When monoclinic Ba15CaSn8O32 (space group Cm, #8) is calculated with r2SCANh, the calculated energy gap is 4.39 eV.
When Rb3ScV2O8 (space group P-3m1) is calculated with hybrid DFT (HSE06), the calculated energy gap is 4.72 eV.
When rhombohedral AgAl31Sb8As24 (space group R3m, #160) is calculated with hybrid DFT (HSE06), the calculated energy gap is 0.00 eV.
We ran hybrid DFT (HSE06) on TiO(SO4) (space group P212121) and found that its calculated energy gap is 4.24 eV.
When tetragonal AgHg2AlS4 (space group I-42m, #121) is calculated with DD-r2SCANH with spin-orbit coupling, the calculated energy gap is 1.77 eV.
We ran optB86b-vdW on orthorhombic Ba2CdAs2 (space group Cmc21, #36) and found that its calculated energy gap is 0.47 eV.
We ran an optimally tuned hybrid with spin-orbit coupling on rhombohedral AgAsO3 (space group R-3, #148) and found that its calculated energy gap is 3.63 eV.
We ran DFT (r2SCAN) on monoclinic CuHg2InSe4 (space group Cm, #8) and found that its calculated energy gap is 0.00 eV.
We ran DFT (r2SCAN) on orthorhombic Ba3Au3Zn2 (space group Cmcm, #63) and found that its calculated energy gap is 0.00 eV.
When orthorhombic HoFeSi3 (space group Cmmm, #65) is calculated with DFT (r2SCAN) (remark: 4f levels left out), the calculated energy gap is 0.00 eV.
We ran hybrid DFT (HSE06) on tetragonal Ba8HfTi7O24 (space group I4/mmm, #139) and found that its calculated energy gap is 3.28 eV.
When hexagonal La5Si3O13 (space group P63/m, #176) is calculated with hybrid DFT (HSE06), the calculated energy gap is 0.47 eV.
We ran r2SCAN+rVV10 on PdHfTe2 (space group P21/c) (remark: without spin-orbit coupling) and found that its calculated energy gap is 0.14 eV.
We ran DFT (r2SCAN) on orthorhombic Tb2NiSi (space group Amm2, #38) (remark: 4f levels left out) and found that its calculated energy gap is 0.00 eV.
We ran hybrid DFT (HSE06) on rhombohedral TlSbTe2 (space group R-3m, #166) and found that its calculated energy gap is 0.45 eV.
We ran hybrid DFT (HSE06) on monoclinic Sr3CaTi4O12 (space group C2, #5) and found that its calculated energy gap is 3.62 eV.
When monoclinic Al2SiTe (space group C2/m, #12) is calculated with hybrid DFT (HSE06), the calculated energy gap is 0.65 eV.
When cubic Mn3Co4Ge (space group Im-3m, #229) is calculated with DFT (r2SCAN), the calculated energy gap is 0.00 eV.
When orthorhombic Ba3Lu2O6 (space group Cmce, #64) is calculated with G0W0 with spin-orbit coupling, the calculated energy gap is 4.07 eV.
We ran HSE06 with spin-orbit coupling on Ca3Mg2Cu2P4 (space group P-3m1) and found that its calculated energy gap is 0.95 eV.
We ran hybrid DFT (HSE06) on Na3Co2SbO6 (space group C2/m) and found that its calculated energy gap is 3.09 eV.
We ran DD-RSH-CAM with spin-orbit coupling on Y3In5S12 (space group P21/m) and found that its calculated energy gap is 2.71 eV.
When PdBe7Sn8As16 (space group I-4) is calculated with r2SCANh, the calculated energy gap is 0.00 eV.
We ran DFT (r2SCAN) on orthorhombic ScSbO4 (space group Cmmm, #65) and found that its calculated energy gap is 2.35 eV.